Simulation summary

Crystal, Theory, Shortest bond from adsorbate N to surface Cu [Å], Shortest bond from adsorbate O to surface Cu [Å], Longest C-C bond length within the adsorbate [Å], Longest C-N bond length within the adsorbate [Å], C-O bond length within the adsorbate [Å]
CH3CH(CH3)NC(CH3)(O)NCH(CH3)CH3 adsorbed on the Cu (111) facet, rev-vdW-DF2, 1.89, 1.96, 1.54, 1.49, 1.44